Li3Ti5O8 in C2 by r2SCAN => ΔE_f -2.81 eV/atom
Ga4Al2Sb5As in P3m1, (10-10) slab by r2SCAN+rVV10 => γ_surf 0.62 J m⁻²
As3Se2 in R-3m by rev-vdW-DF2 => net magnetic moment μ 0.00 μ_B/atom
HgAsP in P41212 by r2SCAN => mean atomic volume 25.0 Å3/atom
Ti2InN MAX phase by r2SCAN => r2SCAN resistivity of a square wire of width 8 nm at 300 K 54.6 micro-ohm cm
chalcopyrite silver aluminum selenide, wavelength: 355, thickness: 2000, diameter: 80, bias: 5, gap: HSE06, bands: semilocal by AMSET (on r2SCAN's bands) => electron mobility (μ_e) in the PD 312.6 cm²/Vs, hole mobility in the photodiode 16.2 cm²/Vs
Ti2MoZn in Fm-3m by r2SCAN => ΔE_f -0.18 eV/atom
MoGeSi in P4/nmm, gap: HSE06, wavelength: 365, period: 100, width: 30, height: 150 by an index that was given by hand (remark: a lower bound, with an index that was given by hand) => wire-grid PER at 365 nm 67.6 dB
CePd6O8 in Cmmm by HSE06 => computed VBM–CBM gap 0.55 eV
Nb3V3O8 in P2/m by r2SCAN+U => net magnetic moment μ 0.00 μ_B/atom
Ni3BeSi4 in R-3m by r2SCAN => ρ_calc 5.22 g/cm^3, energy relative to competing phases -6 meV atom⁻¹, E_coh 4.99 eV/atom, DOS at the Fermi level 0.17 per eV per atom
AlRhO3 in R-3 by r2SCAN => net magnetic moment μ 0.00 μ_B/atom
tungsten oxytetrafluoride in I4/m, (310) slab by r2SCAN+U+rVV10 => γ_surf 0.11 J m⁻²
BaGa2Al2 in I4/mmm by r2SCAN => ΔE_f -0.44 eV/atom
TiWC2 in P63/mmc by r2SCAN, from the Fermi surface => average plasma frequency ω_p 1.89 eV
KBi3 in Pm-3m by r2SCAN+rVV10 => net magnetic moment μ 0.00 μ_B/atom